Simulation summary

Crystal & Space group & System & Theory & Remark & Minimum optical phonon frequency ω$_{min}$ at the Γ point (imaginary modes negative) [cm⁻¹] \\
\hline
KVTe$_{2}$ & R3m & - & SevenNet-0 (machine-learned potential) & - & 72.05 \\
AuBiSn$_{2}$O$_{6}$ & Pmm2 & - & MACE-MPA-0 (machine-learned potential) & - & -48.67 \\
MgAgCdSn & F-43m & - & PET-OMAD-S (machine-learned potential) & - & 64.08 \\
Ga4InP4As & R3m & - & PET-MAD-S 1.6 (machine-learned potential) & - & 46.39 \\
NiHg$_{4}$ & Im-3m & - & r2SCAN & - & 35.64 \\
Mn$_{6}$Zn$_{2}$BN & P4/mmm & - & MACE-MPA-0 (machine-learned potential) & - & 108.1 \\
MoMnNi$_{2}$ & P4/mmm & - & PBE & not the ground state & 141.6 \\
ReMnAl2Ge2 & P-4m2 & - & PET-OMat-S (machine-learned potential) & - & 92.81 \\
SnSe & - & sheet & PBEsol & - & 31.89 \\
cubic rhenium trioxide & - & - & WC & - & 368.0 \\
PbTi2SnO6 & P4/mmm & - & SevenNet-0 (machine-learned potential) & - & -201.0 \\
TiMoCSn & Pmm2 & - & PET-OMAD-S (machine-learned potential) & - & -101.4 \\